* hexagonal germanium dioxide(0001), 5.7 Å thick layer: r²SCAN valence band maximum below the vacuum level 8.52 eV
* Sb2Te3 (space group R-3m), sheet, 2 layers: PBE+D4 valence band maximum below the vacuum level 4.65 eV
* SnSe, (001) film, about 12 Å thick, with S for the outermost Se: rev-vdW-DF2 valence band maximum below the vacuum level 4.53 eV
* beta-silicon nitride(0001), 4.4 Å thick layer: PBEsol+D3 valence band maximum below the vacuum level 5.83 eV
* GaAlO₃, thin (0001)-oriented layer, t ≈ 9 Å, outermost Ga atoms replaced with Sc: GGA-PBE valence band maximum below the vacuum level 3.72 eV
* Mg3STe2 (space group P-3m1), (11-20) surface, 4.0 Å film: GGA-PBEsol valence band maximum below the vacuum level 5.10 eV
* hexagonal-diamond germanium(101̄0) (space group P6₃/mmc), H-passivated thin film, t = 17.3 Å: HSE (remark: doubtful: the step to a band edge, which was taken from another method's bands, may not hold here) valence band maximum below the vacuum level 4.55 eV
* zinc-blende SiGe(110), H-passivated thin film, t = 21.8 Å: GGA-PBEsol valence band maximum below the vacuum level 4.33 eV
* WMoO₆ (space group Pm), 2D form, 1 ML: r²SCAN (remark: doubtful) valence band maximum below the vacuum level 9.08 eV
* yttrium orthoaluminate(112̄0) (space group R3̄c), 5.3 Å thick layer: WC valence band maximum below the vacuum level 6.19 eV
* cubic lithium iodide(110), 4.3 Å thick layer: PBEsol+D3(BJ) valence band maximum below the vacuum level 5.83 eV [observed: LiI (Fm-3m): ionisation energy 7.3 eV (photoemission threshold)]
* In₂AlN₃, thin (100)-oriented layer, ~10 Å thick, indexed on the ordered crystal's axes: GGA-PBEsol valence band maximum below the vacuum level 5.26 eV
* cubic CsO₄Cl(001), 8.1 Å thick layer: revTPSS valence band maximum below the vacuum level 7.11 eV
* rutile tin dioxide(100) (space group P4₂/mnm), 11.9 Å thick layer: PW91 valence band maximum below the vacuum level 8.11 eV [observed: SnO2 (P42/mnm): ionisation energy 7.9 eV]
* α-Ga2O3 (space group R-3c), (0001) surface, 11.2 Å film: PBE+D4 valence band maximum below the vacuum level 6.87 eV
* TiSnS₄ (space group C2/m), 2D form, 2 ML: r2SCAN+rVV10 valence band maximum below the vacuum level 6.67 eV